MACE-MPA-0 (machine-learned potential) predicts that the (010) surface of Ag3O4 [P21/c] (13.9 Å film) has a surface energy of 0.74 J/m².